According to HISS, ThCs2Br2Cl3I (#42) (remark: doubtful: it includes the strain energy of another functional's geometry) has a mixing energy relative to Cs2ThBr5I and Cs2ThCl5I in the I4mm structure of 0.518 meV atom⁻¹.